DFT results

According to r2SCAN+rVV10, a surface Ta atom (bonded to 5 N, and to Cl of the adsorbate; 0.6 Å below the adsorbate-free surface's top heavy atom; one of 4 alike) beside intact adsorbed HfCl4 on distorted, bare (100) slab of cubic TaN (areal coverage of 0.65 per square nanometer) (remark: the thin slab distorts; the surface is metastable, as it has a lower form) has a shortest bond length Ta-N of 2.21 Å, a longest bond length Ta-N of 2.30 Å and a bond length Ta-Cl (to the adsorbate) of 2.53 Å.